DFT results

CuPt-ordered InGaP2 (R3m) by r2SCAN meta-GGA -> net spin moment 0.00 μB/atom
trigonal NaDyF4 (P3, #143) by r2SCAN meta-GGA -> compression modulus 88 GPa